Relaxed structures from a DFT study of Sb on In's site at the inversion domain boundary of the type IDB* on (10-10) in InN (P63mc)

They can include metastable forms and reference structures, such as a clean host or a free molecule. Learned potentials proposed many of the starting structures, and made any amorphous part.

A guest at one site (In143N144Sb), relaxed in r2SCAN:
288
Lattice="10.6427 0 0 0 11.4441 0 0 0 36.9844" pbc="T T T"
In 3.572 0 0.942
In 7.07 0 0.942
Sb -0.001 0.009 0.967
N 3.541 3.551 0.969
N 7.099 3.551 0.969
N 10.641 3.57 0.966
In 3.547 5.733 0.963
In 7.092 5.733 0.963
In 10.641 5.745 0.965
N 3.545 9.288 0.963
N 7.095 9.288 0.963
N -0.001 9.414 0.966
N 1.667 0.663 1.928
N 8.974 0.664 1.928
N 5.321 0.705 1.99
In 1.768 2.91 1.989
In 5.32 2.882 1.999
In 8.872 2.91 1.989
N 1.766 6.437 1.987
N 5.319 6.418 1.988
N 8.872 6.438 1.987
In 1.804 8.592 2.01
In 5.32 8.584 1.995
In 8.836 8.592 2.009
In 5.32 0.002 4.044
N 1.77 3.554 4.033
N 5.319 3.566 4.041
N 8.869 3.554 4.033
In 1.771 5.735 4.047
In 5.319 5.737 4.045
In 8.867 5.735 4.046
N 1.768 9.286 4.04
N 5.319 9.28 4.038
N 8.872 9.286 4.04
In 1.761 11.442 4.077
In 8.879 11.442 4.077
N 3.539 0.704 5.039
N 7.101 0.704 5.039
N 10.641 0.708 5.065
In 3.549 2.875 5.062
In 7.09 2.876 5.062
In 10.641 2.877 5.069
N 3.542 6.421 5.062
N 7.095 6.421 5.062
N 10.64 6.414 5.065
In 3.55 8.585 5.067
In 7.089 8.585 5.067
In 10.641 8.577 5.071
In 3.545 0.018 7.119
In 7.095 0.018 7.118
In 10.642 0.015 7.137
N 3.545 3.573 7.106
N 7.096 3.573 7.105
N 10.642 3.573 7.11
In 3.546 5.738 7.126
In 7.094 5.738 7.126
In 10.641 5.737 7.132
N 3.546 9.298 7.106
N 7.095 9.298 7.106
N 10.642 9.296 7.107
N 1.775 0.693 8.109
N 5.321 0.695 8.098
N 8.865 0.693 8.109
In 1.774 2.9 8.114
In 5.32 2.902 8.11
In 8.867 2.9 8.114
N 1.773 6.414 8.114
N 5.32 6.415 8.111
N 8.867 6.414 8.114
In 1.774 8.62 8.114
In 5.32 8.622 8.112
In 8.867 8.62 8.114
In 1.777 0.669 10.276
In 5.324 0.668 10.268
In 8.87 0.669 10.276
N 1.776 2.875 10.271
N 5.324 2.874 10.267
N 8.871 2.875 10.271
In 1.777 6.391 10.278
In 5.324 6.392 10.275
In 8.871 6.391 10.278
N 1.776 8.598 10.271
N 5.324 8.598 10.269
N 8.871 8.598 10.271
In 0.003 3.55 11.263
In 3.551 3.549 11.262
In 7.097 3.549 11.262
N 0.002 5.714 11.274
N 3.551 5.714 11.274
N 7.097 5.714 11.274
In 0.003 9.272 11.263
In 3.551 9.272 11.263
In 7.097 9.272 11.263
N 0.002 11.437 11.272
N 3.552 11.437 11.271
N 7.096 11.437 11.271
In 0.004 0.693 13.324
In 3.553 0.693 13.323
In 7.099 0.693 13.323
N 0.004 2.86 13.317
N 3.552 2.86 13.316
N 7.099 2.86 13.316
In 0.004 6.415 13.325
In 3.552 6.415 13.325
In 7.099 6.415 13.325
N 0.004 8.582 13.317
N 3.552 8.582 13.317
N 7.099 8.582 13.317
In 1.779 3.547 14.338
In 5.326 3.547 14.339
In 8.873 3.547 14.338
N 1.778 5.718 14.339
N 5.326 5.718 14.34
N 8.873 5.718 14.34
In 1.779 9.269 14.339
In 5.326 9.269 14.339
In 8.873 9.269 14.339
N 1.779 11.441 14.338
N 5.326 11.44 14.339
N 8.873 11.441 14.338
In 1.78 0.686 16.388
In 5.327 0.686 16.388
In 8.875 0.686 16.388
N 1.78 2.857 16.387
N 5.327 2.857 16.387
N 8.875 2.857 16.387
In 1.78 6.409 16.389
In 5.327 6.409 16.389
In 8.875 6.409 16.389
N 1.78 8.579 16.387
N 5.327 8.579 16.388
N 8.875 8.579 16.387
In 0.006 3.546 17.41
In 3.553 3.546 17.41
In 7.101 3.546 17.41
N 0.006 5.717 17.41
N 3.553 5.717 17.41
N 7.101 5.717 17.41
In 0.006 9.269 17.41
In 3.553 9.269 17.41
In 7.101 9.269 17.41
N 0.006 11.439 17.41
N 3.553 11.439 17.41
N 7.101 11.439 17.41
In 0.006 0.685 19.458
In 3.554 0.686 19.458
In 7.101 0.685 19.458
N 0.006 2.856 19.458
N 3.554 2.856 19.458
N 7.101 2.856 19.458
In 0.006 6.408 19.458
In 3.554 6.408 19.458
In 7.101 6.408 19.458
N 0.006 8.578 19.458
N 3.554 8.578 19.458
N 7.101 8.578 19.458
In 1.78 3.548 20.479
In 5.327 3.548 20.479
In 8.875 3.548 20.479
N 1.78 5.718 20.481
N 5.327 5.718 20.481
N 8.875 5.718 20.481
In 1.78 9.27 20.48
In 5.327 9.27 20.48
In 8.875 9.27 20.48
N 1.78 11.44 20.481
N 5.327 11.44 20.481
N 8.875 11.44 20.481
In 1.779 0.686 22.531
In 5.327 0.687 22.531
In 8.874 0.686 22.531
N 1.779 2.858 22.529
N 5.326 2.858 22.528
N 8.874 2.858 22.528
In 1.779 6.409 22.53
In 5.326 6.409 22.53
In 8.874 6.409 22.53
N 1.779 8.58 22.529
N 5.326 8.58 22.529
N 8.874 8.58 22.529
In 0.005 3.554 23.543
In 3.553 3.554 23.544
In 7.1 3.554 23.544
In 0.005 9.276 23.544
In 3.553 9.276 23.545
In 7.1 9.276 23.544
N 0.005 -0.001 23.552
N 3.553 -0.001 23.553
N 7.1 -0.001 23.553
N 0.005 5.721 23.551
N 3.553 5.721 23.551
N 7.1 5.721 23.551
In 0.003 0.689 25.606
In 3.551 0.689 25.608
In 7.098 0.689 25.608
N 0.003 2.853 25.593
N 3.551 2.853 25.594
N 7.098 2.853 25.594
In 0.003 6.411 25.606
In 3.551 6.411 25.606
In 7.098 6.411 25.606
N 0.003 8.576 25.594
N 3.551 8.576 25.595
N 7.097 8.576 25.595
N 1.777 0.015 26.599
N 5.325 0.017 26.603
N 8.872 0.015 26.599
In 1.777 3.53 26.591
In 5.325 3.53 26.593
In 8.872 3.53 26.591
N 1.777 5.737 26.596
N 5.325 5.736 26.598
N 8.872 5.737 26.596
In 1.777 9.252 26.593
In 5.325 9.254 26.595
In 8.872 9.252 26.593
In 1.773 0.037 28.758
In 5.321 0.038 28.763
In 8.869 0.037 28.758
N 1.773 3.552 28.754
N 5.321 3.552 28.756
N 8.868 3.552 28.754
In 1.773 5.759 28.755
In 5.321 5.76 28.757
In 8.868 5.759 28.755
N 1.773 9.275 28.756
N 5.321 9.276 28.758
N 8.868 9.275 28.756
In -0.001 2.878 29.74
In 3.546 2.879 29.743
In 7.095 2.879 29.743
In -0.001 8.598 29.741
In 3.547 8.6 29.744
In 7.095 8.6 29.744
N 0 0.713 29.765
N 3.544 0.714 29.766
N 7.098 0.714 29.766
N -0.001 6.435 29.758
N 3.546 6.436 29.759
N 7.095 6.435 29.759
In 3.543 0.012 31.809
In 7.097 0.012 31.81
In 10.641 0.004 31.806
N 3.544 3.564 31.804
N 7.095 3.564 31.805
N 10.64 3.565 31.801
In 3.546 5.732 31.804
In 7.092 5.732 31.804
In 10.64 5.732 31.803
N 3.544 9.29 31.806
N 7.094 9.29 31.806
N 10.641 9.284 31.805
N 1.76 0.707 32.848
N 5.32 0.706 32.827
N 8.879 0.707 32.848
In 1.769 2.881 32.817
In 5.319 2.878 32.818
In 8.869 2.881 32.817
N 1.771 6.423 32.829
N 5.319 6.428 32.824
N 8.868 6.423 32.829
In 1.773 8.592 32.814
In 5.319 8.598 32.819
In 8.865 8.592 32.815
In 5.32 0.012 34.864
N 1.765 3.554 34.88
N 5.319 3.564 34.874
N 8.873 3.553 34.881
In 1.773 5.734 34.872
In 5.319 5.734 34.867
In 8.865 5.734 34.872
N 1.773 9.286 34.88
N 5.319 9.287 34.878
N 8.865 9.287 34.881
In 1.805 11.442 34.869
In 8.836 11.442 34.87
N 3.547 0.71 35.904
N 7.093 0.71 35.904
In 3.55 2.882 35.895
In 7.088 2.882 35.895
In 10.641 2.911 35.904
N 3.544 6.416 35.9
N 7.093 6.416 35.9
N 10.64 6.438 35.908
In 3.552 8.581 35.894
In 7.087 8.581 35.895
In 10.641 8.592 35.862
N -0.001 0.664 36.027
